Computed values

Calculations on HfAgAu3 (Amm2) with DFT-PBEsol (remark: doubtful: it relaxed to a cell whose proportions differ from the given one's by over 8%) yield an E_f of -0.31 eV/atom.

Calculations on PdNiSn (P21/m) with PET-OMat-S (machine-learned potential) yield an E_f of -0.34 eV/atom.

Calculations on Ta3Pd (Pm-3n) with vdW-DF-cx yield an E_f of -0.15 eV/atom.

With MS1, we obtain for TiHf2N2 (#12) (remark: doubtful: it includes the strain energy of another functional's geometry) an E_f of -1.49 eV/atom.

With DFT (r2SCAN), we obtain for Ti2MoWGe4Si4 (C222) an E_f of -0.25 eV/atom.

Calculations on Ru3CoSc4C8 (#121) with SevenNet-0 (machine-learned potential) yield an E_f of -0.27 eV/atom.

With MACE-MPA-0 (machine-learned potential), we obtain for ordered B2CSe0.75S0.25 (#5) an E_f of 0.05 eV/atom.

Calculations on Zn8Ir4Ca (#139) with hybrid DFT (HSE06) yield an E_f of -0.37 eV/atom.

Calculations on HgCu2GeTe4 (#31) with SG4 (remark: doubtful: it includes the strain energy of another functional's geometry) yield an E_f of -0.05 eV/atom.

With r²SCAN+rVV10, we obtain for CoHfSi (#62) an E_f of -0.82 eV/atom.

Calculations on Zr4C3O (#65) with BEEF-vdW yield an E_f of -1.41 eV/atom.

Calculations on Ba2SiSeS4 (#8) with DFT-PBEsol yield an E_f of -1.35 eV/atom.

Calculations on ordered NbSnTe2.5S0.5Se (#8) with r²SCAN+D3(BJ) yield an E_f of -0.44 eV/atom.

With DFT (LDA), we obtain for CaCu3SiGe3O12 (R-3) (remark: doubtful: it includes the strain energy of another functional's geometry) an E_f of -1.96 eV/atom.

With r²SCAN+SOC, we obtain for Pt2Sn3 (R-3c) (remark: doubtful: it includes the strain energy of another functional's geometry) an E_f of -0.44 eV/atom.

With WC, we obtain for ordered In0.6Al0.4Sb (#160) (remark: doubtful: it includes the strain energy of another functional's geometry) an E_f of -0.08 eV/atom.